As measured, Ge (Fd-3m) has a surface energy of 1.06 J/m² ({111} implied). Within r2SCAN, the (101) surface of Ge in P43212 (ending in Ge over 2 Ge) is found to have a surface energy per unit area of 0.80 J/m².
Within r2SCAN with HSE06 band edges, antisite Be on the Si sublattice in wurtzite-derived BeSiN₂ is found to have an emission FWHM at 300 K for electron capture in charge state -1 of 0.75 eV.
a PtFe₃N(100) slab in #221 (FePt termination above Fe₂N) was studied in r2SCAN, where its electron work function equals 4.82 eV.
a Ni₆Ba₈N₇(11-1) slab in #15 (Ni (out of BaNi) termination above a half-occupied layer of Ba, Ba (out of BaNi) and N, from the bulk band edges) was studied in r2SCAN, where its CBM depth below vacuum equals 2.18 eV.